Simulation summary

We ran DFT (PBEsol) on a (110) slab of CuGaAl (film thickness ~8 Å) and found that its calculated bandgap is 0.00 eV.